compound, space group, system, functional, remark, result
SnGeS2, P21/m, -, SCAN, -, hole effective mass (harmonic mean over directions) 0.418 m0
MgZn5O6, Cm, "(001) biaxial strain, ε = +1.6%", rigid-ion Morse (force field), -, volume per atom 11.8 Å^3/atom
TePBr, P-6m2, -, PBE+D3(BJ), -, volume per atom 23.6 Å^3/atom
In2GaAlN4, P3m1, -, DFT-PBE, -, formation energy per atom -0.32 eV per atom
ordered PbTi0.5Hf0.5O3, P4/mmm, -, SevenNet-l3i5+D3(BJ) (machine-learned potential), -, formation energy per atom -2.47 eV per atom
WTe2, -, free-standing 2D crystal, optB86b-vdW, -, work function φ 4.58 eV
BaPbZr2O6, Amm2, -, DFT-PBE, -, CBM effective mass 0.66 m0
YGaAl2N4, P-42m, using the ScGaAl2N4 cell parameters, DFT-PBEsol, -, second-order elastic constant C33 258.8 GPa; second-order elastic constant C44 62.99 GPa; Poisson's ratio (Hill) 0.391; aggregate compressional wave velocity VP 7.629 km/s; vt (polycrystal) 3.228 km/s; Debye temperature ΘD from the average sound velocity 479.8 K
LaSi2TaO8, I-4m2, -, DFT-r2SCAN, without LO-TO splitting, highest-frequency Γ mode without LO–TO splitting 1053 cm⁻¹
La2MnAlO6, P4/mmm, -, DFT-PBEsol, -, volume per atom 11.0 Å^3/atom
CaZn2Cu3, Cmmm, uniaxial strain ∥ [100]: +1.5%, PW91, "doubtful: the k-mesh, or the interpolation on it, may be too coarse", N(E) within ~0.2 eV of EF 0.445 states/eV per atom
ordered LiTa0.5Nb0.5O3, R3, -, DFT-r2SCAN, -, lowest ω_opt(Γ) (< 0 if imaginary) 150.6 cm⁻¹; direction-averaged optical dielectric constant 4.800; directionally averaged long-wavelength refractive index 2.191; refractive index difference ne − no -0.019
hexagonal Y2O2S, P-3m1, "(11-20) in-plane biaxial strain of +2%, no out-of-plane cell relaxation", DFT-PBEsol, -, hole effective mass (harmonic mean over directions) 0.919 m0
La2TiFeO6, P4/mmm, -, DFT (LDA), -, calculated density 7.155 g/cm3; average nearest-neighbor distance 2.036 Å; lattice parameter a 3.834 Å; c-axis length 7.538 Å; average nearest-neighbor distance at the 6-coordinate Fe site 1.900 Å
Ti8CN3, C222, external pressure of 4 GPa, DFT-PBEsol, -, volume per atom 12.2 Å^3/atom
Cu2InAlO4, P-3m1, -, DFT-r2SCAN, -, calculated band-gap energy 1.06 eV